Calculations on cyclo[C(CHCH$_3$)CHCHCHCH] ring on Ni/Si-terminated NiSi(010) with lattice constants b < a < c with rev-vdW-DF2 yield a shortest bond from adsorbate C to surface Si of 1.95 Å, a shortest bond from adsorbate C to surface Ni of 2.16 Å and a longest C-C bond length within the adsorbate of 1.54 Å.
Calculations on the reaction 2 Ni(iPr-amd)2(g) + 7 Al(CH3)3(g) → Ni2Al3(s) + 4 Al(iPr-amd)(CH3)2(g) + 13/3 CH3CCH(g) + 65/6 H2(g) (iPr-amd: N,N'-diisopropylacetamidinate) with optB88-vdW//rev-vdW-DF2 (remark: this method missed its lab check, putting depositions too far uphill) yield an electronic reaction energy of 0.75 eV, a reaction free energy with each gas at 1 bar (200 °C) of -5.79 eV, a reaction free energy with each gas at 1 bar (300 °C) of -6.80 eV and a reaction free energy with each gas at 1 bar (400 °C) of -7.81 eV.
Calculations on an O atom (neighbours Zn at 1.97 Å (which has 3 O), Zn at 1.98 Å (4 O), Zn at 1.98 Å (3 O), Zn at 1.98 Å (4 O); 2.65 Å from the defect) at an O vacancy (charge 0; the missing O was bonded to 4 Zn; nearest metals Zn at 1.5 Å, Zn at 1.8 Å, Zn at 1.9 Å, Zn at 2.5 Å and Zn at 3.3 Å) in amorphous Ga-Zn oxide (Ga:Zn = 1:5) with LAK on r2SCAN geometries (remark: such values missed their lab check; a learned potential made the glass) yield a quadrupole coupling C_Q of ¹⁷O of -3.58 MHz and a field-gradient asymmetry η of 0.75.
Calculations on the removal of one surface atom as SrBr2(g) on TiO$_2$-terminated (001) face of tetragonal SrTiO$_3$, bare to begin with, after each of 2.5 O per nm² is replaced by 2 Br (surface unit cell of 1.21 nm²) with HSE06//r2SCAN+rVV10 (remark: not checked against measurements; a rebuilt layer, which a real surface needn't reach; an upper bound) yield a removal energy (at the easiest site found, with any ligands taken from the surface) of 2.86 eV.
Calculations on Ni on Si's site in IrSi (Pnma) with RPBE on r2SCAN geometries yield a magnetic moment of Ni of 0.48 μB.
With r2SCAN+rVV10, we obtain for a free-standing (110)-cut membrane of rutile-structured TiO$_2$ (P42/mnm) comprising 6 cationic layers (2×1 lateral cell (38 Å²), no adsorbates, 2 substitutional Lu at Ti sites and 1 V_O, dopants in the subsurface cation layer) (remark: not checked against measurements) a solution energy (taking up bixbyite Lu2O3 and giving off rutile TiO2) of 0.839 eV per Lu and a change on doping in the vacuum-level step (face near the dopants minus far face) of 0.27 eV.
Calculations on interstitially incorporated Ge in amorphous Zr$_2$Al$_2$O$_7$ (E$_F$ − E$_{VBM}$ = E$_g$/2) with r2SCAN (remark: not checked against measurements; a learned potential made the glass) yield a most stable charge state of 2 e.
Calculations on the reaction cyclo[C(CH2)CHCHCHCH]* → cyclo[C(CH)CHCHCHCH]* + H* on Si-terminated HfSi(210) (axes b < c < a) with rev-vdW-DF2 (remark: not checked against measurements) yield a reaction energy (each species adsorbed separately) of 0.43 eV.
Calculations on an O atom (bonded to 1 In and 3 Zn; 2.75 Å from the defect) at an O vacancy (charge +2; the missing O was bonded to 2 In and 2 Zn; nearest metals In at 2.2 Å, Zn at 2.2 Å, In at 2.3 Å, Zn at 2.8 Å and Zn at 3.4 Å) in amorphous In-Zn oxide (In:Zn = 1:2) with HSE06 on r2SCAN geometries (remark: such values missed their lab check; a learned potential made the glass; the sign means little, as η is near 1) yield a quadrupole coupling C_Q of ¹⁷O of -2.24 MHz.
Calculations on Ir diffusion in bulk hcp Ru with r2SCAN (remark: this method missed its lab check) yield an energy of the substitutional Ir above the most stable state of Ir there of 0.00 eV and an energy of the pair of substitutional Ir and a vacancy on Ru sites above the most stable state of Ir there of 2.78 eV.
Calculations on the band of the bend of OH bonded to Si (one mode per cell) at the reacting site before the step O-H* + (O)2MoCl3* → (O)3MoCl2* + HCl (earlier: MoCl5 binds at O-H and loses Cl as HCl, then the grafted group loses Cl as HCl to another O-H) on a-SiO$_2$ terminated by OH at an areal density of 4.1 nm⁻² (1.5 nm² supercell) with rev-vdW-DF2 (remark: not checked against measurements; one small patch, and a learned potential made the glass) yield an infrared intensity (per cell, field normal to the surface) of 22 km/mol.
Calculations on a Si dangling bond (backed by three Si, a centre of the Pb family) near the interface of SiO$_2$/Si(001) (0.9 Å into the Si from interface 1, total charge 0, reaction: Si-H + H2O → Si-OH + H2) with r2SCAN+rVV10 (remark: one path at one site in one model; not checked against measurements) yield an energy of the transition state relative to the neutral passivated site alone and H2O in the gas of 1.25 eV and an energy of the final state relative to the neutral passivated site alone and H2O in the gas of -0.71 eV.
With r2SCAN+rVV10, we obtain for the reaction AlMe2* → AlMe* + Me* (further dissociation; following AlMe3 → AlMe2* + Me*; the grafted Al is bonded to two O of the surface) on bare monoclinic HfO2(-111) (1.31 nm² cell) a change in the cell's outward dipole (with the products adsorbed, from the surface before the step) of 0.43 e Å.
With PBEsol with a finer k-mesh on r2SCAN+rVV10 geometries, we obtain for a wurtzite-type Ga$_{0.67}$Sc$_{0.33}$N(0001) capacitor with Ni-terminated NiAl(001) electrodes at zero bias (8 cation monolayers, alloy ordered with zigzag chains of the minor cation, misfit taken up by straining the CsCl-type NiAl, atomically abrupt interfaces, no domain walls) (remark: the same calculation in r2SCAN+rVV10 missed its lab check; includes any change in the interface's bonding) a change in the electron barrier on polarization switching (pointing away from the electrode minus toward it) of 0.44 eV.
With PBEsol, we obtain for a single Os adatom on Cl-terminated Si(111) (one Cl per surface Si atom) (remark: the same calculation in r2SCAN+rVV10 missed its lab check on barriers; a lower site was missed; the adatom is only metastable, as it can enter the surface; the adatom is metastable, as it's lower once it enters or rearranges the surface; it may sink or react before it hops; it lies within the top layers, so is no ordinary adatom) a hopping diffusion barrier in the easiest direction of 1.286 eV.
Calculations on an ordered monolayer of the phosphonic acid C4H11O3P (R-PO(OH)2 → RPO3H* + ½ H2, R = butyl) on clean Cu(110) (areal density 3.72 nm⁻², 1-molecule supercell) with r2SCAN+rVV10 on rev-vdW-DF2 geometries (remark: not checked against measurements; a thicker slab binds a little more weakly) yield a reaction energy per molecule (from the uncoated surface and the gas, negative if favourable) of -2.61 eV.
Calculations on an O atom (bonded to 3 In and 1 Zn; 3.29 Å from the defect) at an O vacancy holding one H (charge +1; as H on metal; the missing O was bonded to 4 In and 1 Zn; nearest metals Zn at 2.1 Å, In at 2.3 Å, In at 2.3 Å, In at 2.5 Å and In at 2.7 Å) in amorphous In-Zn-O with In:Zn = 2:1 with LAK on r2SCAN geometries (remark: such values missed their lab check; a learned potential made the glass) yield a quadrupole coupling C_Q of ¹⁷O of 4.43 MHz.
Calculations on an O atom (neighbours Ga at 1.83 Å (which has 4 O), Ga at 1.86 Å (4 O), Ga at 1.92 Å (5 O)) in non-crystalline Ga$_2$O$_3$ (quenched structure 5, no defects, broadening of 1 eV, energy axis shifted so the ZnO peak matches experiment) with LAK with a full core hole on r2SCAN geometries (remark: not checked against measurements; a learned potential made the glass) yield a peak cross-section of the O K-edge absorption (1st of 2 peaks) of 1.30 Mb and a peak cross-section of the O K-edge absorption (2nd of 2 peaks) of 1.13 Mb.
With HSE06 on r2SCAN geometries, we obtain for an O atom (bonded to 4 In; 3.46 Å from the defect) at an O vacancy (charge +2; the missing O was bonded to 3 In; nearest metals In at 2.1 Å, In at 2.2 Å, In at 2.4 Å, In at 2.8 Å and In at 3.3 Å) in non-crystalline In$_2$O$_3$ (remark: such values missed their lab check; a learned potential made the glass) a quadrupole coupling C_Q of ¹⁷O of -3.21 MHz.
Calculations on the reaction AlCl3(g) → AlCl2* + Cl* (dissociative adsorption; AlCl2 goes to the N atom and Cl to the In atom) at two top atoms that face each other across a trough (bare In and bare N) on clean InN(10$\bar{1}$0) surface (surface cell area 1.61 nm²) with rev-vdW-DF2//r2SCAN+rVV10 (remark: not checked against measurements) yield an adsorption energy before reaction (negative if bound) of -3.36 eV and a reaction energy (from the separated reactants to the product) of -3.52 eV.
Calculations on an O atom (neighbours Ga at 1.85 Å (which has 5 O), Ga at 1.97 Å (4 O), In at 2.17 Å (5 O), In at 2.54 Å (6 O); 2.48 Å from the defect) at an O vacancy holding two H (charge 0; as two H on metals; the missing O was bonded to 2 In and 2 Ga; nearest metals Ga at 2.2 Å, Ga at 2.2 Å, In at 2.3 Å, In at 2.8 Å and In at 3.4 Å) in amorphous In-Ga-O with In:Ga = 1:1 with r2SCAN ΔSCF (remark: not checked against measurements; a learned potential made the glass) yield a core-level O 1s binding-energy shift (relative to its element's mean in the defect-free film) of -0.52 eV.
With HSE06 on r2SCAN geometries, we obtain for C-doped InAlP$_2$ (P-4m2, 1.4×10²¹ cm⁻³, 12.5% of Al sites substituted) (ordered-alloy crystal, periodically repeated neutral dopant, fixed undoped r2SCAN cell, mirror-only (m) site, no spin–orbit coupling) (remark: not checked against measurements; another form is close in energy, and other methods may prefer it) a calculated gap between the doped cell's filled and empty bands (at the sampled k-points) of 1.072 eV.
Calculations on an Al atom (in C2H6Al; bonded to 2 C, and to 4 W of the surface) of the adsorbed product of the step AlHMe2 → AlMe2* + H* on clean W(110) (θ = 0.88 nm⁻²) with PBEsol ΔSCF on r2SCAN+rVV10 geometries (remark: its lab check passed, but had no case like this; its calibration, in a metal, may not carry over; the product may have lower forms) yield a core-level Al 2p3/2 binding energy (from the Fermi level, calibrated to one measured line) of 72.31 eV.
With DD-PBE0 on HSE06 geometries, we obtain for $\mathrm{Ru_{Ti}}$ in rutile O$_2$Ti (No. 136) (charge +3, spin 1/2, about Cs symmetry, nucleus: Ti with 6 O at 1.88 to 2.14 Å, 3.68 Å from the atom with the most spin, mean of 4 alike) (remark: hardly checked against measurements for such a metal) an isotropic ⁴⁷Ti hyperfine coupling a of -1.98 MHz and an axial ⁴⁷Ti hyperfine coupling b (A∥ = a + 2b) of -0.29 MHz.
With transition-state theory on RPBE//r2SCAN+rVV10, we obtain for the reaction N-Ti(NMe2)3* + N2H4 → N-Ti(NMe2)2(NHNH2)* + HNMe2 (co-reactant's ligand exchange; following N-H* + Ti(NMe2)4 → N-Ti(NMe2)3* + HNMe2; the grafted Ti is bonded to one NH of the surface) on β-Si3N4(0001) with 6.0 NH2 and 6.0 NH per nm² (1.50 nm² cell) (remark: r2SCAN+rVV10 missed its lab check on barriers) a log10 of the rate of crossing the barrier in s⁻¹ (from the gas at 1 Torr, per free site, 100 °C) of -11.5, a log10 of the rate of crossing the barrier in s⁻¹ (from the gas at 1 Torr, per free site, 200 °C) of -8.7, a log10 of the rate of crossing the barrier in s⁻¹ (from the gas at 1 Torr, per free site, 300 °C) of -6.8 and a log10 of the rate of crossing the barrier in s⁻¹ (from the gas at 1 Torr, per free site, 400 °C) of -5.4.
Calculations on the transition state of the gas-phase ligand exchange WOF4 + In(CH3)3 → WO(CH3)F3 + In(CH3)2F (singlet path, step 1 of 2) with ωB97X-D3(BJ) yield a magnitude of the imaginary frequency of 126 cm-1 and a total Hirshfeld charge on the first reactant's atoms of -0.09 e.
Calculations on CdTe (No. 216) ((110)[001] shear loading, all other σ$_{ij}$ = 0) with r2SCAN (remark: this method missed its lab check; the crystal gives way abruptly) yield an ideal shear strength (first peak of the true stress) of 5.00 GPa.
Calculations on Mn diffusion by exchange with a vacancy in AlRh (No. 221) (substitutional on the Al site, paired with an Al vacancy, chemical potentials limited by the elemental phases or spontaneous vacancy formation, competing compounds neglected) with PBEsol on r2SCAN geometries (remark: the same calculation in r2SCAN missed its lab check; diffusion in real samples may be far faster) yield an activation energy of diffusion with equilibrium vacancies (Rh-rich) of 2.82 eV and an activation energy of diffusion with equilibrium vacancies (Al-rich) of 4.75 eV.
With ωB97M(2) with measured sublimation enthalpies and rev-vdW-DF2's formation energy of the solid, we obtain for the reaction 5 Ti(CH3CH(CH3)O)4(g) + 12 SiHCl3(g) → Ti5Si3(s) + 9 SiCl4(g) + 20 CH3C(CH3)O(g) + 16 H2(g) (remark: the same calculation in ωB97M-V missed its lab check) a reaction enthalpy at 298 K of 25.87 eV.
Calculations on wurtzite GaN co-doped with Be (16.7% of cation sites) and Ge (16.7% of cation sites) (0 GPa, Ga$_{32}$Be$_8$Ge$_8$N$_{48}$ quasirandom supercell, single configuration, one polar domain) with PBEsol (remark: not checked against measurements) yield a piezoelectric constant e33 of 0.61 C/m², a piezoelectric constant e31 of -0.33 C/m², a piezoelectric constant e15 of -0.22 C/m² and a piezoelectric constant e31,f of a clamped film of -0.47 C/m².
Calculations on a Cl atom (bonded to 2 Y of the surface) of reacted SiMe3Cl (split into C3H9Si (on O) and Cl (on Y)) on fluorinated bixbyite Y$_2$O$_3$(111) surface (3.1 bridging F/nm²) (θ = 0.52 nm⁻²) with HSE06 ΔSCF on r2SCAN+rVV10 geometries (remark: not checked against measurements; other products may be lower) yield a core-level Cl 2p3/2 binding-energy shift (relative to Cl bonded to Si in gaseous SiMe3Cl) of -2.39 eV.
With r2SCAN on HSE06 geometries, we obtain for F on O's site next to interstitial H in ZrSiO4 (I41/amd) (charge -1, spin 1/2, about C1 symmetry, nucleus: Si with 1 H at 1.46 Å, 3 O at 1.65 to 1.68 Å and 1 F at 1.96 Å, 3.63 Å from the atom with the most spin) a net spin on the atom (in its Voronoi cell) of 0.011 electrons.